Calculations on LaPd₃S₄ [Pm3̄n] with DFT-r2SCAN yield an average partial charge on lanthanum by Bader partitioning of 1.92 e, an average partial charge on palladium by Bader partitioning of 0.30 e and an average partial charge on sulfur by Bader partitioning of -0.71 e. Calculations on ZrNiPtAl [F-43m] with DFT-r2SCAN yield an average partial charge on zirconium by Bader partitioning of 1.72 e, an average partial charge on nickel by Bader partitioning of -0.79 e, an average partial charge on platinum by Bader partitioning of -2.42 e and an average partial charge on aluminum by Bader partitioning of 1.50 e. Calculations on Zr₆NiAs₂ [P6̄2m] with DFT-r2SCAN yield an average partial charge on zirconium by Bader partitioning of 0.97 e, an average partial charge on nickel by Bader partitioning of -2.05 e and an average partial charge on arsenic by Bader partitioning of -1.88 e. With DFT-r2SCAN, we obtain for CaLaMgAl2Si3O12(OH) [P21/m] an average partial charge on calcium by Bader partitioning of 1.65 e, an average partial charge on lanthanum by Bader partitioning of 2.26 e, an average partial charge on magnesium by Bader partitioning of 1.77 e, an average partial charge on aluminum by Bader partitioning of 2.60 e, an average partial charge on hydrogen by Bader partitioning of 0.63 e and an average partial charge on silicon by Bader partitioning of 3.32 e. With DFT-r2SCAN, we obtain for ScNi₁₂ [I4/mmm] an average partial charge on scandium by Bader partitioning of 1.71 e and an average partial charge on nickel by Bader partitioning of -0.14 e. With r2SCAN+rVV10, we obtain for CsPtUSe3 [Cmcm] an average partial charge on cesium by Bader partitioning of 0.79 e, an average partial charge on platinum by Bader partitioning of -0.36 e, an average partial charge on uranium by Bader partitioning of 1.90 e and an average partial charge on selenium by Bader partitioning of -0.78 e. Calculations on ScHfAu₂ [P4/mmm] with DFT-r2SCAN yield an average partial charge on scandium by Bader partitioning of 1.65 e, an average partial charge on hafnium by Bader partitioning of 1.70 e and an average partial charge on gold by Bader partitioning of -1.68 e. With DFT-r2SCAN, we obtain for Rb3Ba2PaO6 [C2/m] an average partial charge on rubidium by Bader partitioning of 0.81 e, an average partial charge on barium by Bader partitioning of 1.52 e, an average partial charge on protactinium by Bader partitioning of 2.84 e and an average partial charge on oxygen by Bader partitioning of -1.38 e. Calculations on HoCu3Fe4O12 [Im-3] with r2SCAN+U yield an average partial charge on holmium by Bader partitioning of 2.23 e, an average partial charge on copper by Bader partitioning of 1.27 e, an average partial charge on iron by Bader partitioning of 1.93 e and an average partial charge on oxygen by Bader partitioning of -1.15 e. Calculations on Ni₈Pt [I4/mmm] with DFT-r2SCAN yield an average partial charge on nickel by Bader partitioning of 0.09 e and an average partial charge on platinum by Bader partitioning of -0.68 e. Calculations on MgPt₇Bi₂P₂ [I4/mmm] with DFT-r2SCAN yield an average partial charge on magnesium by Bader partitioning of 1.67 e, an average partial charge on platinum by Bader partitioning of -0.52 e, an average partial charge on bismuth by Bader partitioning of 0.68 e and an average partial charge on phosphorus by Bader partitioning of 0.31 e. Calculations on Ir₇Al [Fm3̄m] with DFT-r2SCAN yield an average partial charge on iridium by Bader partitioning of -0.33 e and an average partial charge on aluminum by Bader partitioning of 2.30 e. With DFT-r2SCAN, we obtain for Ag₃Au₈Zn₂ [Cmmm] an average partial charge on silver by Bader partitioning of 0.24 e, an average partial charge on gold by Bader partitioning of -0.26 e and an average partial charge on zinc by Bader partitioning of 0.66 e. With r2SCAN+rVV10, we obtain for CsPbAsCl₆ [P312] an average partial charge on cesium by Bader partitioning of 0.90 e, an average partial charge on lead by Bader partitioning of 1.34 e, an average partial charge on arsenic by Bader partitioning of 1.38 e and an average partial charge on chlorine by Bader partitioning of -0.60 e. With DFT-r2SCAN, we obtain for TiTaCo [Fddd] an average partial charge on titanium by Bader partitioning of 1.17 e, an average partial charge on tantalum by Bader partitioning of 0.27 e and an average partial charge on cobalt by Bader partitioning of -1.45 e. Calculations on Ca₂TiSnSi₂O₁₀ [P1̄] with DFT-r2SCAN yield an average partial charge on calcium by Bader partitioning of 1.64 e, an average partial charge on titanium by Bader partitioning of 2.40 e, an average partial charge on tin by Bader partitioning of 2.66 e, an average partial charge on silicon by Bader partitioning of 3.31 e and an average partial charge on oxygen by Bader partitioning of -1.50 e. With r2SCAN+rVV10, we obtain for PoI [C2/m] an average partial charge on polonium by Bader partitioning of 0.34 e and an average partial charge on iodine by Bader partitioning of -0.34 e. With DFT-r2SCAN, we obtain for Fe₆CoNi [R3̄m] an average partial charge on iron by Bader partitioning of 0.11 e, an average partial charge on cobalt by Bader partitioning of -0.26 e and an average partial charge on nickel by Bader partitioning of -0.41 e. Calculations on CaPbIn₂O₆ [R3] with DFT-r2SCAN yield an average partial charge on calcium by Bader partitioning of 1.60 e, an average partial charge on lead by Bader partitioning of 2.09 e, an average partial charge on indium by Bader partitioning of 1.95 e and an average partial charge on oxygen by Bader partitioning of -1.26 e. Calculations on Li₃MnSb₄O₁₂ [P1] with r2SCAN+U yield an average partial charge on lithium by Bader partitioning of 0.91 e, an average partial charge on manganese by Bader partitioning of 1.53 e, an average partial charge on antimony by Bader partitioning of 2.95 e and an average partial charge on oxygen by Bader partitioning of -1.34 e. Calculations on Ba₂PdPt₃Zn₄ [P4̄m2] with DFT-r2SCAN yield an average partial charge on barium by Bader partitioning of 1.31 e, an average partial charge on palladium by Bader partitioning of -0.51 e, an average partial charge on platinum by Bader partitioning of -1.15 e and an average partial charge on zinc by Bader partitioning of 0.33 e. Calculations on Ti3PdIn2 [P4/mmm] with DFT-r2SCAN yield an average partial charge on titanium by Bader partitioning of 1.05 e, an average partial charge on palladium by Bader partitioning of -1.40 e and an average partial charge on indium by Bader partitioning of -0.88 e. With DFT-r2SCAN, we obtain for Y₁₀PtIn₃ [P6₃/mmc] an average partial charge on yttrium by Bader partitioning of 1.06 e, an average partial charge on platinum by Bader partitioning of -3.31 e and an average partial charge on indium by Bader partitioning of -2.24 e. Calculations on ordered Sr₀.₂₅Ca₀.₇₅Mg₂ [R3m] with DFT-r2SCAN yield an average partial charge on strontium by Bader partitioning of 1.17 e, an average partial charge on calcium by Bader partitioning of 1.25 e and an average partial charge on magnesium by Bader partitioning of -0.62 e. Calculations on La₆Mg₅Sn [Cmmm] with DFT-r2SCAN yield an average partial charge on lanthanum by Bader partitioning of 0.79 e, an average partial charge on magnesium by Bader partitioning of -0.56 e and an average partial charge on tin by Bader partitioning of -1.94 e. Calculations on K₂BiInO₄ [P2/m] with DFT-r2SCAN yield an average partial charge on potassium by Bader partitioning of 0.82 e, an average partial charge on bismuth by Bader partitioning of 1.80 e, an average partial charge on indium by Bader partitioning of 1.86 e and an average partial charge on oxygen by Bader partitioning of -1.33 e. With DFT-r2SCAN, we obtain for Sc5HfN4 [C2/m] an average partial charge on hafnium by Bader partitioning of 2.10 e and an average partial charge on nitrogen by Bader partitioning of -2.02 e. With r2SCAN+rVV10, we obtain for C₅H₆N₃NaO₇ [P2₁/m] an average partial charge on sodium by Bader partitioning of 0.90 e, an average partial charge on carbon by Bader partitioning of 0.55 e, an average partial charge on oxygen by Bader partitioning of -0.83 e, an average partial charge on nitrogen by Bader partitioning of -0.23 e and an average partial charge on hydrogen by Bader partitioning of 0.47 e. Calculations on SrPb(CN2)Cl2 [Cm] with DFT-r2SCAN yield an average partial charge on strontium by Bader partitioning of 1.64 e, an average partial charge on lead by Bader partitioning of 1.36 e, an average partial charge on carbon by Bader partitioning of 1.74 e, an average partial charge on nitrogen by Bader partitioning of -1.59 e and an average partial charge on chlorine by Bader partitioning of -0.78 e. Calculations on BaAgP [Cmcm] with r2SCAN+rVV10 yield an average partial charge on barium by Bader partitioning of 1.34 e, an average partial charge on silver by Bader partitioning of -0.13 e and an average partial charge on phosphorus by Bader partitioning of -1.20 e. With r2SCAN+U, we obtain for CaCrF5 [C2/c] an average partial charge on calcium by Bader partitioning of 1.71 e, an average partial charge on chromium by Bader partitioning of 2.09 e and an average partial charge on fluorine by Bader partitioning of -0.76 e. Calculations on Ta4W3Cr [P4/mmm] with DFT-r2SCAN yield an average partial charge on tantalum by Bader partitioning of 0.60 e, an average partial charge on tungsten by Bader partitioning of -0.73 e and an average partial charge on chromium by Bader partitioning of -0.22 e.